Formula	System	Theory	Hirshfeld atomic charge of B [e]	Charge on each chlorine atom by Hirshfeld partitioning [e]	Hirshfeld charge on the pyrrolidino ligand [e]	B Hirshfeld spin population	Unpaired spin population on each chlorine from Hirshfeld analysis	Hirshfeld spin population on the pyrrolidino ligand
gaseous BCl2(NC4H8)⁺	doublet, cation of: dichloro(pyrrolidino)borane	ωB97X-D3(BJ)	0.23	0.05	0.67	0.04	0.03	0.90